Simulation summary

* 4H-SiC [P63mc], Al on Si's site next to interstitial C, 4H polytype, charge +3, Cs symmetry, local vibrational mode: the highest of 7 found about its light atoms, an asymmetric C-C-C stretch: HSE06 at r2SCAN's lattice (remark: further local modes may be missing) harmonic vibrational wavenumber 1740 cm^-1
* ferroelectric orthorhombic hafnium(IV) oxide, Zr_Hf–N_O pair, charge +3, at a 3-fold site of O, C1 symmetry, local vibrational mode: the highest of 2, mainly a stretch of O-N: RPBE at r2SCAN's lattice (remark: its lab check passed, but had no case like this) harmonic vibrational wavenumber 912 cm^-1
* α-cristobalite SiO2(101) slab bearing 4.9 single silanols (≡Si-OH) per square nanometer of surface, band of the Si-O stretch of OH bonded to Si (mixed with the bend of OH bonded to Si; motion of the slab's own bonds; 5 modes per cell) at the reacting site before the step O-H* + Hf(MeCp)2Me(OMe) → O-Hf(MeCp)2(OMe)* + CH4, 1.6 nm² cell: rev-vdW-DF2 (remark: such values missed their lab check in r2SCAN+rVV10) intensity-weighted mean harmonic frequency 894 cm^-1
* Mo(110) (clean), band of the rock of CH3 bonded to Si (mixed with the rock of CH3 bonded to Mo and Si; the lower in wavenumber of 2 such; one mode per cell) at the reacting site after the step SiMe3(NMe2) → SiMe3* + NMe2*, 1.1 nm² cell: r2SCAN+rVV10 (remark: such values missed their lab check in r2SCAN+rVV10; the product may have lower forms) ω_harm 725 cm^-1, harmonic frequency of the deuterated isotopologue (D replacing H) 533 cm^-1